Calculated properties

HSE06 run on adatom of H on free-standing monolayer MoS2 (2H) under 2% biaxial compression (remark: not checked against measurements) finished: formation energy when neutral (from H2 gas) = 1.68 eV
rev-vdW-DF2 run on isolated nitrogen adatom on an unsupported 2H-WS2 monolayer (remark: the same atoms are lower as another defect; not checked against measurements) finished: formation energy when neutral (from N2 gas) = 3.90 eV
rev-vdW-DF2 run on Cu_Ga point defect in suspended monolayer GaS (remark: not checked against measurements) finished: formation energy when neutral (from fcc Cu and solid Ga) = 1.70 eV
r²SCAN+rVV10 run on Ag-for-Pd substitution in suspended single-layer penta-PdSe2 (remark: a lower bound, as the guest's own compounds aren't counted; not checked against measurements) finished: formation energy when neutral (Se-rich, with Ag from fcc Ag) = 0.71 eV, formation energy when neutral (Pd-rich, with Ag from fcc Ag) = 1.22 eV
rev-vdW-DF2 run on Ti_W + H adatom pair in a suspended 2H-WSe2 monolayer (remark: the same atoms are lower as another defect; not checked against measurements) finished: formation energy when neutral (from hcp Ti, H2 gas and bcc W) = -0.17 eV
r²SCAN+rVV10 run on SH on Se's site in free-standing monolayer 2H-MoSe2 (remark: not checked against measurements) finished: formation energy when neutral (from α-S, H2 gas and solid Se) = 0.94 eV
r²SCAN+rVV10 run on lone O adatom on free-standing phosphorene-like (puckered) monolayer GeSe (remark: the same atoms are lower as another defect; not checked against measurements) finished: formation energy when neutral (from O2 gas) = -1.32 eV
rev-vdW-DF2 run on Ge_Sn point defect in suspended monolayer SnO (remark: a lower bound, as the guest's own compounds aren't counted; not checked against measurements) finished: formation energy when neutral (Sn-rich, with Ge from diamond-structure Ge) = 0.38 eV, formation energy when neutral (O-rich, with Ge from diamond-structure Ge) = -2.25 eV